compound  symmetry  system  functional  remark  formation energy [eV]
hafnium zirconium oxide HfZr₃O₈  I4̄2m  neutral H at an interstitial site (Hᵢ), relative to the pure elements, supercell of 24 atoms  r2SCAN  -  3.0
Zn₂SeTe  R3m  neutral Zn on the Se site (Zn_Se), relative to the pure elements, supercell of 28 atoms  PET-OMat-S (machine-learned potential)  -  3.6
lithium beryllium phosphide LiBeP  P4/nmm  neutral native Be interstitial (Beᵢ), relative to the pure elements, supercell of 48 atoms  vdW-DF  doubtful: it includes the strain energy of another functional's geometry  4.4
Ba₂PCl  R3̄m  neutral P on the Cl site (P_Cl), relative to the pure elements, supercell of 28 atoms  MS2  doubtful: it includes the strain energy of another functional's geometry  4.3
sodium gold copper oxide Na₆AuCuO₄  Cmmm  neutral vacant Cu site (Va_Cu), relative to the pure elements, supercell of 48 atoms  SevenNet-0 (machine-learned potential)  -  2.0
OsSi  R3  neutral Si vacancy (4-fold site), under +1% of biaxial strain in the (111) plane, 32-atom cell, Si-rich  PBE  doubtful: it includes the strain energy of another functional's geometry  2.4
BiScAl2O6  R3  neutral Li interstitial, 40-atom cell, from the pure elements  r2SCAN  -  2.3
zirconium tantalum carbide ZrTa₄C₅  C2/m  neutral vacant Ta site (Va_Ta) (site 1 of 2), relative to the pure elements, supercell of 30 atoms  MACE-MPA-0 (machine-learned potential)  -  4.5
SnSi5C4Ge2  P1  neutral Sn-on-Si antisite (site 1 of 5), 24-atom cell, from the pure elements  PBEsol  -  0.6
lead tin oxide PbSnO₂  I4̄m2  neutral vacant Pb site (Va_Pb), relative to the pure elements, supercell of 32 atoms  r²SCAN+rVV10  -  2.6
CsCaH3  R-3m  neutral Ca vacancy, under -1% of biaxial strain in the (111) plane (on the ordered crystal's own axes), 45-atom cell, from the pure elements  r2SCAN  -  7.7
tungsten molybdenum nitride WMoN₂  P3m1  neutral vacant N site (Va_N) (site 3 of 4), relative to the pure elements, supercell of 32 atoms  PBE  doubtful: it includes the strain energy of another functional's geometry  1.0
sinoite (Si₂N₂O)  -  neutral native Si interstitial (Siᵢ), relative to the pure elements, supercell of 40 atoms  PBEsol  -  5.1
HfSeTe  P3m1  neutral Se on the Te site (Se_Te), relative to the pure elements, supercell of 27 atoms  PBE+D3(BJ)  -  -0.7
Ga₃AlSb₂As₂  Pmm2  neutral vacant Ga site (Va_Ga) (site 2 of 4), relative to the pure elements, supercell of 32 atoms  PBEsol  doubtful  1.7
TaNb2CN2  P-6m2  neutral Nb vacancy, under +1.5% of biaxial strain in the (0001) plane (on the ordered crystal's own axes), 24-atom cell, from the pure elements  optB88-vdW  doubtful: it includes the strain energy of another functional's geometry  3.9
4H-Ag  -  neutral native Ag interstitial (Agᵢ), relative to the pure elements, supercell of 36 atoms  PBEsol  doubtful  3.9
magnesium zinc oxide Mg₄ZnO₅  R3̄m  neutral vacant Zn site (Va_Zn), relative to the pure elements, supercell of 40 atoms  PBEsol  -  5.5
C15 Laves phase BaPd₂  -  neutral vacant Pd site (Va_Pd), Ba-rich case, periodic cell with 24 atoms  PBEsol  -  0.7
lithium manganese indium telluride LiMn₂InTe₄  I4̄2m  neutral In on the Mn site (In_Mn), relative to the pure elements, supercell of 32 atoms  r2SCAN  -  1.0
sodium manganese chloride Na₂MnCl₄  Pbam  neutral vacant Cl site (Va_Cl) (5-fold site), relative to the pure elements, supercell of 28 atoms  PBEsol  -  3.8
Ag-In-Sn compound Ag₆InSn  Pmm2  neutral In on the Ag site (In_Ag) (site 1 of 4), relative to the pure elements, supercell of 32 atoms  PBE  doubtful  -0.2
niobium tungsten sulfide NbWS₄  P6̄m2  neutral vacant S site (Va_S) (next to 3 Nb), relative to the pure elements, supercell of 24 atoms  SevenNet-0 (machine-learned potential)  doubtful: it includes the strain energy of another functional's geometry  2.1
ScGe₂SbTe₅  P3m1  neutral vacant Te site (Va_Te) (next to 3 Sc), relative to the pure elements, supercell of 36 atoms  rev-vdW-DF2  -  3.2